PBE0 predicts that zinc-blende SiGe (space group F-43m) (+2% uniaxial strain along [001]) has a theoretical E_gap of 1.6 eV. Measurements on Si0.5Ge0.5 (alloy, amorphous) find an optical gap of 1.43 eV (film, hydrogenated a-Si,Ge:H, about 50 at.% Ge, magnetron sputtered, Tauc plot).
DFT-HSE06 gives Al₅In₂As₄Sb₃ (space group R3m, no. 160) a theoretical E_gap of 0.3 eV.
SCAN0 gives ZrPbO₃ (space group P2₁/m, no. 11) a theoretical E_gap of 4.8 eV.
DD-RSH-CAM gives SnH₃Cl (space group Cmc2₁, no. 36) (pressure: 1 GPa) a theoretical E_gap of 7.0 eV.
DFT-HSE06 predicts that PbSrBaF₆ (space group Imm2, no. 44) (+2% strain along [100], no Poisson relaxation) has a theoretical E_gap of 6.4 eV.
DFT-PBEsol predicts that alpha-cristobalite SiO2 (space group P41212) (+1.5% shear strain between [001] and [110]) has a theoretical E_gap of 5.5 eV. Experiment gives unstrained SiO2 (hexagonal, P3121) a band gap of 8.9 eV (direct).
PBEsol+SOC gives AlMn (space group P4/mmm, no. 123) (magnetic ordering: UUD) a theoretical E_gap of 0.0 eV.
DFT-HSE06 predicts that RhPd₂Fe (space group I4̄m2, no. 119) has a theoretical E_gap of 0.0 eV.
DFT (LDA) gives AlBN₂ (space group P3m1, no. 156) a theoretical E_gap of 4.1 eV.
HSE06+D3(BJ) predicts that C₆H₈N₂ (space group P2₁/c, no. 14) (pressure: 3 GPa) has a theoretical E_gap of 3.7 eV.
DFT-HSE06 gives PtOsCaSi₂ (space group I4̄m2, no. 119) a theoretical E_gap of 0.0 eV.
DFT-r2SCAN gives CdO (space group Fm3̄m, no. 225) (remark: doubtful: the gap is so narrow that the bands may be crossed or inverted) a theoretical E_gap of 0.0 eV. When it is measured, the optical gap is 2.3 eV (direct).
r2SCAN0 gives α-O a theoretical E_gap of 5.7 eV.
DFT-r2SCAN predicts that Na₃SF (space group Pm3̄m, no. 221) has a theoretical E_gap of 3.4 eV.
DFT-HSE06 gives Bi₂Sr₅OTe (space group P4/mmm, no. 123) (pressure: 3 GPa) a theoretical E_gap of 1.3 eV.
DFT-r2SCAN gives TlTe₂ (space group C2/m, no. 12) a theoretical E_gap of 0.0 eV.
PBEsol+DMFT predicts that GaMn₂Ti (space group P4/mmm, no. 123) has a theoretical E_gap of 0.0 eV.
DFT-HSE06 predicts that VGaSe₄ (space group P1, no. 1) has a theoretical E_gap of 0.0 eV.
DFT-HSE06 gives CrMoRu₂N₄ (space group P6̄m2, no. 187) a theoretical E_gap of 0.0 eV.
DFT-HSE06 predicts that C₁₂H₁₄MnN₄O₁₄ (space group P1̄, no. 2) (pressure: 1.5 GPa) has a theoretical E_gap of 0.6 eV.
HSE12 predicts that MoTaTi₂C₃ (space group P1, no. 1) has a theoretical E_gap of 0.0 eV.
DFT-HSE06 predicts that CuGd₂O₄ (space group I4/mmm, no. 139) (-2.4% [100] uniaxial strain) has a theoretical E_gap of 0.0 eV. In experiments on unstrained CuGd2O4 (I4/mmm), the optical gap is 1.36 eV.
DFT-r2SCAN predicts that Zn₂SnCuO₄ (space group Pmm2, no. 25) has a theoretical E_gap of 0.0 eV.
PBE0-1/3 predicts that Zr2TiS6 (space group P-31m) (P-31m order with 33% unlike pairs) has a theoretical E_gap of 2.5 eV.